Relaxed structures from a DFT study of the aqueous equilibrium [Cu(C6H5N3)(H2O)5]²⁺ + C6H5N3 ⇌ [Cu(C6H5N3)2(H2O)4]²⁺ + H2O; ligand, in any protonation state: benzotriazole

They can include metastable forms and fragments. Learned potentials proposed many of the starting structures.

A dissolved species (12 C, 1 Cu, 18 H, 6 N and 4 O atoms, charge +2, doublet), relaxed in B3LYP-D4 in a continuum of water:
41
pbc="F F F"
Cu -1.463 -1.24 0.903
C 2.189 -1.52 -1.173
C 3.518 -1.144 -1.425
C 4.056 -0.212 -0.553
C 3.31 0.325 0.533
C 2 -0.05 0.781
C 1.439 -0.992 -0.102
N 0.194 -1.57 -0.178
N 0.143 -2.391 -1.186
N 1.319 -2.376 -1.788
H 4.084 -1.563 -2.258
H 5.086 0.122 -0.698
H 3.79 1.053 1.19
H 1.436 0.359 1.618
C -0.654 2.84 0.277
C -0.266 3.926 -0.524
C -0.053 3.643 -1.864
C -0.224 2.334 -2.393
C -0.612 1.265 -1.602
C -0.827 1.54 -0.238
N -1.19 0.746 0.826
N -1.249 1.456 1.913
N -0.935 2.702 1.607
H -0.139 4.927 -0.109
H 0.253 4.446 -2.537
H -0.043 2.172 -3.458
H -0.744 0.267 -2.016
O -3.162 -1.067 2.042
O -2.981 -1.142 -0.92
O -0.394 -1.49 3.002
O -1.755 -3.274 0.996
H 1.473 -2.966 -2.607
H -0.928 3.413 2.34
H -3.765 -0.368 1.738
H -2.947 -0.842 2.962
H -2.534 -1.215 -1.778
H -3.6 -1.889 -0.906
H 0.167 -0.741 3.257
H 0.207 -2.251 2.988
H -2.682 -3.507 1.17
H -1.521 -3.729 0.169

A dissolved species (12 C, 1 Cu, 16 H, 6 N and 3 O atoms, charge +2, doublet), relaxed in B3LYP-D4 in a continuum of water:
38
pbc="F F F"
Cu 1.33 0.953 -1.564
C 1.179 0.23 2.56
C 0.537 0.278 3.808
C -0.663 0.972 3.842
C -1.205 1.602 2.687
C -0.569 1.556 1.458
C 0.646 0.846 1.411
N 1.522 0.578 0.386
N 2.523 -0.13 0.824
N 2.336 -0.344 2.113
H 0.961 -0.203 4.69
H -1.211 1.042 4.784
H -2.152 2.139 2.779
H -0.979 2.046 0.576
C -2.459 -0.807 -1.175
C -3.347 -1.77 -0.67
C -2.772 -2.79 0.07
C -1.37 -2.861 0.296
C -0.495 -1.912 -0.205
C -1.069 -0.864 -0.95
N -0.531 0.238 -1.573
N -1.472 0.929 -2.148
N -2.622 0.324 -1.925
H -4.421 -1.711 -0.854
H -3.412 -3.569 0.491
H -0.975 -3.694 0.881
H 0.579 -1.979 -0.041
O 3.055 2.022 -1.546
O 0.979 1.758 -3.399
O 2.269 -0.937 -2.352
H 1.413 2.613 -3.567
H 3.11 -1.166 -1.924
H 3.696 1.752 -0.866
H 2.477 -0.888 -3.298
H 3.025 -0.886 2.637
H 3.542 2 -2.388
H 0.027 1.909 -3.545
H -3.483 0.723 -2.305

A dissolved species (12 C, 1 Cu, 14 H, 6 N and 2 O atoms, charge +2, doublet), relaxed in B3LYP-D4 in a continuum of water:
35
pbc="F F F"
Cu -0.849 -2.299 -0.456
C -1.661 1.664 -1.476
C -1.824 3.026 -1.175
C -1.783 3.354 0.171
C -1.597 2.372 1.183
C -1.439 1.029 0.885
C -1.468 0.686 -0.479
N -1.332 -0.512 -1.142
N -1.437 -0.331 -2.428
N -1.634 0.953 -2.643
H -1.974 3.771 -1.956
H -1.902 4.398 0.469
H -1.581 2.692 2.227
H -1.309 0.277 1.663
C 2.14 -0.374 1.729
C 3.159 0.58 1.887
C 3.494 1.297 0.75
C 2.854 1.073 -0.501
C 1.853 0.13 -0.656
C 1.495 -0.595 0.495
N 0.558 -1.576 0.725
N 0.599 -1.956 1.97
N 1.532 -1.255 2.579
H 3.649 0.739 2.848
H 4.278 2.055 0.81
H 3.169 1.664 -1.363
H 1.373 -0.048 -1.618
O -2.048 -3.152 -1.805
O -0.619 -4.1 0.373
H -1.802 -4.053 -2.079
H -0.303 -4.073 1.295
H 1.714 -1.414 3.572
H -1.743 1.291 -3.601
H -1.404 -4.675 0.37
H -2.158 -2.636 -2.625

A dissolved species (12 C, 1 Cu, 18 H, 6 N and 4 O atoms, charge +2, doublet), relaxed in B3LYP-D4 in a continuum of water:
41
pbc="F F F"
Cu -1.837 -0.791 -0.663
C 0.45 -0.242 2.825
C 1.251 0.529 3.683
C 1.382 1.867 3.346
C 0.742 2.423 2.204
C -0.05 1.661 1.361
C -0.189 0.3 1.691
N -0.861 -0.739 1.09
N -0.679 -1.837 1.763
N 0.095 -1.561 2.797
H 1.738 0.094 4.556
H 1.994 2.517 3.973
H 0.882 3.485 1.99
H -0.54 2.093 0.49
C 1.612 1.066 -2.197
C 3.003 1.237 -2.291
C 3.772 0.314 -1.6
C 3.189 -0.744 -0.85
C 1.817 -0.913 -0.762
C 1.024 0.023 -1.452
N -0.337 0.179 -1.574
N -0.603 1.209 -2.323
N 0.542 1.747 -2.704
H 3.442 2.049 -2.871
H 4.861 0.396 -1.633
H 3.847 -1.444 -0.331
H 1.375 -1.731 -0.195
O -3.101 1.142 -0.124
O -0.971 -2.943 -1.145
O -2.824 -0.914 -2.461
O -3.457 -1.767 0.149
H 0.35 -2.307 3.446
H 0.535 2.572 -3.305
H -2.671 1.959 -0.421
H -3.96 1.142 -0.574
H -1.625 -3.54 -1.542
H -0.702 -3.383 -0.323
H -3.787 -0.976 -2.347
H -2.68 -0.144 -3.038
H -3.248 -2.683 0.4
H -3.78 -1.345 0.963

A dissolved species with 12 outer waters (12 C, 1 Cu, 42 H, 6 N and 16 O atoms, charge +2, doublet), relaxed in B3LYP-D4 in a continuum of water:
77
pbc="F F F"
Cu -0.733 -0.152 1.021
C 2.996 -0.249 -0.945
C 4.311 0.193 -1.162
C 4.762 1.195 -0.316
C 3.941 1.736 0.711
C 2.646 1.294 0.927
C 2.174 0.28 0.072
N 0.97 -0.381 -0.023
N 1.018 -1.243 -0.996
N 2.209 -1.181 -1.556
H 4.934 -0.229 -1.951
H 5.776 1.581 -0.438
H 4.35 2.521 1.35
H 2.03 1.706 1.723
C -0.126 3.922 0.141
C 0.176 4.961 -0.757
C 0.319 4.591 -2.084
C 0.169 3.242 -2.512
C -0.131 2.219 -1.627
C -0.279 2.583 -0.275
N -0.551 1.853 0.856
N -0.571 2.646 1.89
N -0.324 3.878 1.49
H 0.29 5.992 -0.421
H 0.555 5.354 -2.829
H 0.294 3.011 -3.572
H -0.246 1.19 -1.961
O -2.41 0.05 2.208
O -2.39 -0.16 -0.786
O 0.566 -0.277 3.016
O -0.939 -2.197 1.023
H 2.413 -1.83 -2.345
H -0.297 4.656 2.193
H -3.025 0.684 1.749
H -2.163 0.48 3.069
H -1.989 -0.323 -1.668
H -2.983 -0.933 -0.654
H 0.021 -0.116 3.803
H 0.87 -1.206 3.067
H -1.764 -2.466 1.496
H -1.034 -2.561 0.096
O -3.782 1.712 0.592
H -4.737 1.583 0.485
H -3.365 1.174 -0.123
O 2.19 -3.09 -3.568
H 2.95 -3.551 -3.953
H 1.723 -3.749 -2.982
O 1.274 -2.945 2.412
H 0.436 -2.811 1.905
H 1.081 -3.645 3.054
O -1.421 1.394 4.321
H -1.085 2.046 3.668
H -2.008 1.887 4.915
O -1.454 -1.11 -3.211
H -0.626 -1.016 -3.75
H -2.175 -1.187 -3.853
O 0.949 -4.664 -1.762
H 0.079 -4.246 -1.587
H 1.515 -4.431 -0.987
O -3.355 -2.496 2.237
H -3.583 -2.95 3.062
H -3.212 -1.546 2.456
O -0.232 5.941 3.308
H 0.432 5.816 4.004
H -1.064 6.088 3.785
O 0.805 -0.984 -4.702
H 1.346 -0.212 -4.475
H 1.326 -1.758 -4.384
O -1.471 -3.235 -1.408
H -2.427 -3.24 -1.191
H -1.386 -2.512 -2.075
O -3.97 -2.47 -0.434
H -4.902 -2.533 -0.692
H -3.947 -2.583 0.543
O 2.7 -4.026 0.3
H 2.246 -3.622 1.078
H 3.317 -3.346 -0.009

A dissolved species with 12 outer waters (12 C, 1 Cu, 40 H, 6 N and 15 O atoms, charge +2, doublet), relaxed in B3LYP-D4 in a continuum of water:
74
pbc="F F F"
Cu -0.037 0.483 -0.73
C -0.472 -1.136 3.139
C -1.233 -1.483 4.269
C -2.53 -0.999 4.297
C -3.06 -0.193 3.25
C -2.31 0.153 2.139
C -0.992 -0.342 2.096
N 0.004 -0.227 1.16
N 1.059 -0.872 1.57
N 0.802 -1.42 2.741
H -0.821 -2.097 5.07
H -3.171 -1.238 5.149
H -4.089 0.164 3.333
H -2.711 0.777 1.342
C -3.607 -1.69 -1.003
C -4.401 -2.823 -0.755
C -3.749 -3.908 -0.193
C -2.358 -3.88 0.106
C -1.575 -2.766 -0.141
C -2.23 -1.653 -0.703
N -1.795 -0.399 -1.053
N -2.789 0.294 -1.538
N -3.873 -0.454 -1.519
H -5.466 -2.839 -0.991
H -4.314 -4.817 0.025
H -1.898 -4.77 0.543
H -0.509 -2.752 0.079
O 1.556 1.595 -0.298
O -0.368 1.633 -2.396
O 1.118 -1.133 -1.792
H 0.068 2.542 -2.391
H 1.948 -1.373 -1.322
H 1.29 2.512 -0.018
H 1.391 -0.771 -2.66
H 1.551 -2.013 3.186
H 2.144 1.725 -1.101
H -1.318 1.76 -2.562
H -4.783 -0.055 -1.878
O 0.969 3.912 -2.425
H 0.984 4.172 -1.476
H 1.85 3.521 -2.569
O 3.26 -1.564 -0.096
H 2.617 -1.235 0.572
H 3.562 -2.427 0.263
O 1.528 0.407 -4.058
H 0.71 0.864 -3.771
H 1.446 0.264 -5.013
O 3.185 1.878 -2.37
H 3.924 1.347 -1.989
H 2.776 1.323 -3.069
O 1.099 4.167 0.335
H 0.405 4.458 0.945
H 1.97 4.36 0.776
O 3.968 -3.91 1.235
H 3.559 -4.73 0.914
H 4.916 -4.111 1.292
O 4.972 0.394 -0.884
H 5.845 0.058 -1.134
H 4.435 -0.398 -0.622
O 2.82 -3.018 3.631
H 3.511 -2.556 4.131
H 3.269 -3.348 2.818
O 3.549 4.38 1.453
H 3.774 3.415 1.422
H 4.19 4.811 0.868
O -6.07 3.21 -1.434
H -6.83 3.776 -1.645
H -5.304 3.691 -1.785
O -6.203 0.641 -2.389
H -6.279 0.665 -3.356
H -6.191 1.588 -2.105
O 3.855 1.653 1.393
H 2.983 1.49 0.98
H 4.474 1.315 0.712
